w-aluminium nitride, interstitial Cl (Cl_i) by r²SCAN -> nearest-neighbour Cl–N distance, charge state +1 1.71 Å, nearest-neighbour Cl–Al distance, charge state -1 2.06 Å
YAl3N4 (Cm, #8), interstitial Cl (Cl_i), ordered alloy by r²SCAN (remark: this charge state isn't settled) -> nearest-neighbour Cl–N distance, charge state +1 1.72 Å, nearest-neighbour Cl–N distance, charge state 0 2.26 Å, nearest-neighbour Cl–Al distance, charge state -1 2.31 Å